Computed values

Calculations on Ge_N in wurtzite gallium nitride (P6₃mc) (total magnetization (μB): 2 for q = +3, 3 for q = +2) with HSE06 (remark: one charge is never the lowest (negative U); the same atoms are lower as another defect; the spin is unsure; a lower electronic state was found; such values missed their lab check) yield a Franck–Condon shift d_FC in charge state +3, from the geometry of charge state +2 of 0.77 eV and a Franck–Condon shift d_FC in charge state +2, from the geometry of charge state +3 of 2.40 eV.
Calculations on Sb_Ga in IGZO (InGaZnO₄) (P2/m) (cation-ordered cell, M = 0 μB at charge +2, M = 1 μB at charge +1) with HISS (remark: one charge is never the lowest (negative U); such values missed their lab check) yield a Franck–Condon shift d_FC in charge state +2, from the geometry of charge state +1 of 1.62 eV, a S (q = +2, from the q = +1 geometry) of 48, an effective phonon energy ħΩ in charge state +2, along the +2/+1 configuration coordinate of 30 meV, an effective phonon energy ħΩ in charge state +1, along the +2/+1 configuration coordinate of 27 meV and an emission linewidth at 0 K for hole capture by the +1 charge state of 0.57 eV.
Calculations on Hfᵢ in monoclinic hafnia (total magnetization (μB): 1 for q = +3, 0 for q = +2) with HSE06 (remark: such values missed their lab check) yield a Franck–Condon shift d_FC in charge state +3, from the geometry of charge state +2 of 0.84 eV, a S (q = +3, from the q = +2 geometry) of 26, an effective phonon energy ħΩ in charge state +3, along the +3/+2 configuration coordinate of 24 meV, a Franck–Condon shift d_FC in charge state +2, from the geometry of charge state +3 of 0.75 eV, a S (q = +2, from the q = +3 geometry) of 24 and an effective phonon energy ħΩ in charge state +2, along the +3/+2 configuration coordinate of 23 meV.
Calculations on Sc_Si in low quartz (silica) (total magnetization (μB): 1 for q = 0, 0 for q = -1) with r²SCAN (remark: such values missed their lab check) yield a Franck–Condon shift d_FC in charge state 0, from the geometry of charge state -1 of 0.54 eV, a S (q = 0, from the q = -1 geometry) of 9.3, an effective phonon energy ħΩ in charge state 0, along the 0/-1 configuration coordinate of 31 meV, a Franck–Condon shift d_FC in charge state -1, from the geometry of charge state 0 of 0.63 eV, a S (q = -1, from the q = 0 geometry) of 11 and an effective phonon energy ħΩ in charge state -1, along the 0/-1 configuration coordinate of 37 meV.
With HISS, we obtain for C on Si's site next to interstitial H in 4H-SiC (P63mc) (on the hexagonal site of Si, net spin 0 μB at charge +1 and 1 μB at charge 0, in a metastable form at charge +1) (remark: such values missed their lab check) a Franck–Condon shift d_FC in charge state +1, from the geometry of charge state 0 of 0.38 eV, a S (q = +1, from the q = 0 geometry) of 4.3, an effective phonon energy ħΩ in charge state +1, along the +1/0 configuration coordinate of 82 meV, a Franck–Condon shift d_FC in charge state 0, from the geometry of charge state +1 of 0.37 eV, a S (q = 0, from the q = +1 geometry) of 4.3 and an effective phonon energy ħΩ in charge state 0, along the +1/0 configuration coordinate of 80 meV.
Calculations on Ru_Al in 2H-aluminum nitride (total magnetization (μB): 0 for q = +1, 1 for q = 0) with HISS (remark: such values missed their lab check) yield a Franck–Condon shift d_FC in charge state +1, from the geometry of charge state 0 of 0.85 eV, a S (q = +1, from the q = 0 geometry) of 13, an effective phonon energy ħΩ in charge state +1, along the +1/0 configuration coordinate of 60 meV, a Franck–Condon shift d_FC in charge state 0, from the geometry of charge state +1 of 0.87 eV, a S (q = 0, from the q = +1 geometry) of 13 and an effective phonon energy ħΩ in charge state 0, along the +1/0 configuration coordinate of 59 meV.
With r²SCAN, we obtain for Re on Zr's site in monoclinic ZrO2 (P21/c) (net spin 2 μB at charge +1 and 3 μB at charge 0) (remark: a lower electronic state was found; such values missed their lab check) a Franck–Condon shift d_FC in charge state +1, from the geometry of charge state 0 of 1.30 eV, a S (q = +1, from the q = 0 geometry) of 34, an effective phonon energy ħΩ in charge state +1, along the +1/0 configuration coordinate of 33 meV, a Franck–Condon shift d_FC in charge state 0, from the geometry of charge state +1 of 1.45 eV, a S (q = 0, from the q = +1 geometry) of 53 and an effective phonon energy ħΩ in charge state 0, along the +1/0 configuration coordinate of 24 meV.
With HSE06, we obtain for Oᵢ–Hᵢ in β-silicon nitride (P6₃/m) (total magnetization (μB): 0 for q = +1, 1 for q = 0) (remark: one charge is never the lowest (negative U); from an extrapolated curve; such values missed their lab check) a Franck–Condon shift d_FC in charge state +1, from the geometry of charge state 0 of 2.50 eV and a S (q = +1, from the q = 0 geometry) of 24.
Calculations on interstitial O in bixbyite In2O3 (Ia-3) (net spin 1 μB at charge +1 and 0 μB at charge 0) with r²SCAN (remark: from an extrapolated curve; such values missed their lab check) yield a Franck–Condon shift d_FC in charge state +1, from the geometry of charge state 0 of 0.77 eV and a S (q = +1, from the q = 0 geometry) of 22.
Calculations on As on Si's site next to interstitial C in diamond cubic Si (Fd-3m) (net spin 1 μB at charge 0 and 0 μB at charge -1) with HISS (remark: it has rearranged away from the named sites; such values missed their lab check) yield a Franck–Condon shift d_FC in charge state 0, from the geometry of charge state -1 of 0.12 eV, a S (q = 0, from the q = -1 geometry) of 3.6, an effective phonon energy ħΩ in charge state 0, along the 0/-1 configuration coordinate of 34 meV, a Franck–Condon shift d_FC in charge state -1, from the geometry of charge state 0 of 0.12 eV, a S (q = -1, from the q = 0 geometry) of 3.4 and an effective phonon energy ħΩ in charge state -1, along the 0/-1 configuration coordinate of 36 meV.
With HSE06, we obtain for Au on In's site in zinc-blende InP (F-43m) (net spin 2 μB at charge 0 and 1 μB at charge -1) (remark: the spin is unsure; such values missed their lab check) a Franck–Condon shift d_FC in charge state 0, from the geometry of charge state -1 of 0.14 eV, a S (q = 0, from the q = -1 geometry) of 11, an effective phonon energy ħΩ in charge state 0, along the 0/-1 configuration coordinate of 11 meV, a Franck–Condon shift d_FC in charge state -1, from the geometry of charge state 0 of 0.14 eV, a S (q = -1, from the q = 0 geometry) of 11 and an effective phonon energy ħΩ in charge state -1, along the 0/-1 configuration coordinate of 11 meV.
Calculations on V_Ga in beta-gallium(III) oxide (C2/m) (Ga site in a shell of 4 O, mean radius 1.84 Å, charge states +2 and +1 with net moments of 3 μB and 2 μB respectively) with r²SCAN (remark: the same atoms are lower as another defect; the spin is unsure; one charge would lose its carrier to a band; such values missed their lab check) yield a Franck–Condon shift d_FC in charge state +1, from the geometry of charge state +2 of 1.55 eV.